Calculated properties

1. orthorhombic lead carbonate (PbCO₃) (Pmmn): rev-vdW-DF2 median energy of the optical transitions 6.765 eV
2. tetragonal BaLu₂PdO₅ (P4/mbm): Hartree-Fock median energy of the optical transitions 21.06 eV
3. orthorhombic Zr₂N₂Te (Immm): DFT-LDA median energy of the optical transitions 3.770 eV
4. cubic silver phosphate (Ag₃PO₄) (P4̄3m): MS0 median energy of the optical transitions 7.593 eV
5. Al2SbP (I-42d), at 2 GPa: TPSS median energy of the optical transitions 4.236 eV
6. trigonal InCdGaF₆ (P312): HSE06+BSE median energy of the optical transitions 5.694 eV
7. rhombohedral LuBiC₃N₆ (R3): GGA-PBEsol median energy of the optical transitions 4.878 eV, hole mass (harmonic mean over directions) 1.537 m_e
8. rhombohedral KBiTi₂O₆ (R3): r²SCAN median energy of the optical transitions 6.025 eV
9. rhombohedral LiAgPb₂Cl₆ (R3): GGA-PBEsol median energy of the optical transitions 6.468 eV
10. rhombohedral Bi₂LaInO₆ (R3): GGA-PBEsol median energy of the optical transitions 5.773 eV
11. C40 molybdenum disilicide, -1.5% [112̄0] uniaxial strain: mTASK median energy of the optical transitions 4.032 eV
12. magnesium aluminate spinel (Fd3̄m): r2SCAN-L median energy of the optical transitions 13.28 eV
13. tetragonal tin selenide (SnSe) (I4/mmm), in the PbSe lattice: r2SCAN+rVV10 median energy of the optical transitions 2.447 eV
14. monoclinic Ga₈N₂AsP₃Sb₂ (C2): r²SCAN median energy of the optical transitions 4.210 eV
15. 4H-tin disulfide (P6₃mc): mTASK median energy of the optical transitions 7.298 eV
16. orthorhombic CaBF₅ (Pmn2₁): GGA-PBEsol median energy of the optical transitions 16.04 eV